Simulation summary

| compound | space group | theory | net spin moment [Bohr magnetons per atom] |
|---|---|---|---|
| rhombohedral MgNiAl4O8 | R3m | r2SCAN+U | 0.00 |